First-principles data

| compound | space group | system | theory | thermoelectric power (TEP) at 600 K with doping of 1e+18 per cubic centimetre [μV K⁻¹] | thermoelectric power (TEP) at 600 K with doping of 1e+19 per cubic centimetre [μV K⁻¹] | thermoelectric power (TEP) at 600 K with doping of 1e+20 per cubic centimetre [μV K⁻¹] | thermoelectric power (TEP) at 600 K with doping of 1e+21 per cubic centimetre [μV K⁻¹] |
|---|---|---|---|---|---|---|---|
| HgCd2S3 | Cc | holes | HSE06 with spin–orbit coupling | 672 | 474 | 279 | 108 |